Calculated properties

| Formula | Space group | Case | Functional | Remark | Result |
|---|---|---|---|---|---|
| WAg | Pm-3m | 9 GPa | DFT (PBEsol) | - | electronic DOS in a window of about ±0.2 eV centered on the Fermi energy 1.185 states/eV per atom; average electron speed at the Fermi level 4.031 10⁵ m/s |
| Cu3SbS4 | P-43m | -3% biaxial strain in the (110) plane | DFT (PBEsol) | - | electronic DOS in a window of about ±0.2 eV centered on the Fermi energy 0.525 states/eV per atom; strain energy per atom 6.652 meV per atom; avg. in-plane stress (+ = tension) -1.867 GPa |
| YPd2Al3 | P6/mmm | - | WC | - | electronic DOS in a window of about ±0.2 eV centered on the Fermi energy 0.422 states/eV per atom |
| ScZrFeGe2 | C2/m | - | rev-vdW-DF2 | - | electronic DOS in a window of about ±0.2 eV centered on the Fermi energy 0.718 states/eV per atom |
| Co3GeSi | Cmcm | (001) in-plane biaxial strain of -2.4% | LDA (VWN) | - | electronic DOS in a window of about ±0.2 eV centered on the Fermi energy 0.817 states/eV per atom; near-EF spin polarization -14.89 %; max. atomic spin moment ms 0.396 μ_B |
| TaW3 | Immm | (100)-plane biaxial strain: +3%, cell clamped out of plane | DFT (PBEsol) | - | electronic DOS in a window of about ±0.2 eV centered on the Fermi energy 0.408 states/eV per atom; average electron speed at the Fermi level 7.205 10⁵ m/s; strain energy per atom 57.41 meV per atom; avg. in-plane stress (+ = tension) 17.87 GPa |
| Co4Pd3Ni3 | P3m1 | -1% uniaxial strain parallel to [11-20] | BEEF-vdW | - | electronic DOS in a window of about ±0.2 eV centered on the Fermi energy 1.150 states/eV per atom; near-EF spin polarization -70.62 %; max. atomic spin moment ms 1.846 μ_B |
| Ba2SnIn | Cm | -1.5% uniaxial strain parallel to [100] | DFT (PBEsol) | doubtful: it relaxed to a cell whose proportions differ from the given one's by over 8% | electronic DOS in a window of about ±0.2 eV centered on the Fermi energy 0.755 states/eV per atom; average electron speed at the Fermi level 3.313 10⁵ m/s; strain energy per atom 1.091 meV per atom; uniaxial stress (+ tensile, − compressive) -0.492 GPa |
| NiCo2Ge2 | P4/mbm | 20 GPa | DFT (PBEsol) | - | electronic DOS in a window of about ±0.2 eV centered on the Fermi energy 0.622 states/eV per atom |
| HfTi3C3Si | R3m | - | SOGGA | - | electronic DOS in a window of about ±0.2 eV centered on the Fermi energy 0.289 states/eV per atom |
| NiSe2 | P-3m1 | - | optB86b-vdW | - | electronic DOS in a window of about ±0.2 eV centered on the Fermi energy 0.486 states/eV per atom; average electron speed at the Fermi level 4.753 10⁵ m/s |
| Ni7Pd2 | P-31m | - | r2SCAN meta-GGA | - | electronic DOS in a window of about ±0.2 eV centered on the Fermi energy 1.381 states/eV per atom; near-EF spin polarization -81.34 %; max. atomic spin moment ms 0.827 μ_B |
| Zr2Ta3Cr | R-3m | +2.4% uniaxial strain parallel to [1-100] | r2SCAN meta-GGA | - | electronic DOS in a window of about ±0.2 eV centered on the Fermi energy 1.338 states/eV per atom; strain energy per atom 4.850 meV per atom; uniaxial stress (+ tensile, − compressive) 3.663 GPa |
| Nb2ZrSeTe5 | P3m1 | - | vdW-DF-cx | - | electronic DOS in a window of about ±0.2 eV centered on the Fermi energy 0.667 states/eV per atom |
| KRuO3 | R-3 | (0001) in-plane biaxial strain of +3% | r2SCAN meta-GGA | doubtful: the average over energy may be far from the value at the Fermi level itself, and can even change the other way | electronic DOS in a window of about ±0.2 eV centered on the Fermi energy 0.531 states/eV per atom |
| ScAg5 | C2/m | (010) in-plane biaxial strain of +1% | DFT (PBEsol) | - | electronic DOS in a window of about ±0.2 eV centered on the Fermi energy 0.465 states/eV per atom; strain energy per atom 0.676 meV per atom; avg. in-plane stress (+ = tension) 0.590 GPa |